PBE+U run on monoclinic Ti2N2O (Cc) (remark: doubtful) finished: m_e* = 1.59 m_0